{"compound": "bare Ta(110)", "system": "ordered monolayer of the phosphonic acid C4H11O3P (R-PO(OH)2 → RPO3H* + ½ H2, R = butyl), 5.21 molecules per nm², 2 per cell", "method": "BEEF-vdW on rev-vdW-DF2 geometries", "remark": "this kind of calculation missed its lab check; such changes were mostly too negative; a proton has passed between the heads, so the equation gives their average form", "ΔΦ [eV]": -2.65}
{"compound": "rutile TiO2 with 2 Ti replaced by Al and 1 oxygen vacancy in a supercell of 8 formula units", "system": "lowest arrangement found, (101) film strained 50% of the way to the lattice of MoO2, space group P1", "method": "GGA-PBEsol", "remark": "not checked against measurements", "lowest non-acoustic phonon frequency at the gamma point (23-atom cell, LO-TO splitting omitted) [cm⁻¹]": 86, "highest Γ-point optical phonon frequency (23-atom cell, without LO-TO splitting) [cm⁻¹]": 838}
{"compound": "amorphous In-Ga-Zn-O (In:Ga:Zn = 3:1:1)", "system": "Ga atom (neighbours O at 1.86, 1.90, 1.97 and 2.03 Å; H at 1.67 Å; nearest metal Zn at 2.94 Å; 1.67 Å from the defect) at an O vacancy holding two H (charge +2; as one H on metal and a hydroxyl; the missing O was bonded to 3 In and 1 Ga; nearest metals Ga at 1.7 Å, In at 2.3 Å, In at 2.6 Å, In at 2.9 Å and In at 3.3 Å)", "method": "LAK ΔSCF on r2SCAN geometries", "remark": "not checked against measurements; a learned potential made the glass; without the cell's charged background, about 0.2 eV higher per unit of positive charge", "Ga 2p binding energy relative to the average for gallium in the defect-free film [eV]": 0.16}
{"compound": "germanium", "system": "Al_i, charge state +1, free-carrier scattering neglected, defect concentration 1 × 10²⁰ cm⁻³", "method": "PBEsol (partly with r2SCAN force constants) + T-matrix and Boltzmann transport", "remark": "the same calculation in r2SCAN missed its lab check on dopants that give free carriers; from a small supercell, whose images affect the defect strongly; the host's gap nearly or wholly closes in this functional", "defect contribution to the mean phonon scattering rate at 0.5 THz [ns⁻¹]": 0.036, "defect contribution to the mean phonon scattering rate at 1 THz [ns⁻¹]": 0.67, "defect contribution to the mean phonon scattering rate at 1.5 THz [ns⁻¹]": 17, "defect contribution to the mean phonon scattering rate at 2 THz [ns⁻¹]": 41, "defect contribution to the mean phonon scattering rate at 3 THz [ns⁻¹]": 42, "defect contribution to the mean phonon scattering rate at 4 THz [ns⁻¹]": 250}